First-principles data

| Crystal | Symmetry | Case | Method | Remark | Adsorption energy per Cl atom relative to ½ Cl2 (negative = bound, no ZPE) [eV] |
|---|---|---|---|---|---|
| AlNi | #221 | free-standing 1.29 nm thick (100) film, 9 atomic planes, Al termination on each side, ordered Cl adsorption on the top surface at 6.1 atoms nm⁻² | r2SCAN | not checked against measurements | -2.84 |